Computed values

Compound & Symmetry & Theory & Modulus of rigidity (G) [GPa] & Young's modulus (Y) [GPa] & Poisson's ratio σ & D_calc [g/cm3] & Inverse volume compressibility [GPa] & Universal anisotropy & lab value \\
\hline
HfScP₂ & R-3m & DFT (r2SCAN) & 82.4 & 203 & 0.23 & 6.50 & 125 & 0.63 & - \\
Sn₃Rh₉Ho₃Si₂ & P-62m & DFT (r2SCAN) & 79.4 & 206 & 0.30 & 10.7 & 170 & 0.05 & - \\
Ca₈As₅I & I-4 & r2SCAN+rVV10 & 29.4 & 72.6 & 0.23 & 3.75 & 45.6 & 0.31 & - \\
Sn₂CaTe₃ & P-3m1 & r2SCAN+rVV10 & 27.6 & 68.6 & 0.24 & 5.67 & 44.5 & 1.9 & - \\
V₃UO₁₀ & P-1 & r2SCAN+U & 60.9 & 155 & 0.27 & 5.37 & 95.4 & 1.7 & - \\
InZnCoZr & F-43m & DFT (r2SCAN) & 49.2 & 129 & 0.31 & 8.31 & 113 & 1.3 & - \\
PtY₂S & Cmcm & DFT (r2SCAN) & 45.6 & 119 & 0.30 & 7.64 & 98.7 & 0.96 & - \\
RuFeCaB₂ & I-4m2 & DFT (r2SCAN) & 59.3 & 145 & 0.23 & 5.05 & 84.3 & 1.9 & - \\
UBi & Pm-3m & r2SCAN+rVV10 & 28.5 & 75.8 & 0.33 & 13.2 & 75.1 & 0.03 & UBi (tetragonal): density = 13.6 g/cm³ \\
InRhPr & P-62m & DFT (r2SCAN) & 31.7 & 85.7 & 0.35 & 8.72 & 95.9 & 0.44 & - \\
Zr₃MnSe₆ & R-3 & DFT (r2SCAN) & 35.5 & 86.8 & 0.22 & 5.70 & 51.1 & 0.37 & - \\
Sn₃Se₄ & R-3m & r2SCAN+rVV10 & 14.1 & 37.8 & 0.34 & 6.03 & 37.9 & 1.4 & - \\
IrCoFe₆ & P4/mmm & DFT (r2SCAN) & 99.4 & 258 & 0.30 & 10.1 & 210 & 0.41 & - \\
Sn₂Cu₂Sr & C2/m & DFT (r2SCAN) & 34.3 & 86.7 & 0.27 & 6.72 & 60.6 & 0.77 & - \\
Ir₄YGe₆ & I-42m & DFT (r2SCAN) & 72.5 & 190 & 0.31 & 11 & 168 & 0.79 & - \\
SrMgPt & P4/nmm & DFT (r2SCAN) & 26.0 & 66.9 & 0.29 & 6.93 & 52.3 & 0.48 & - \\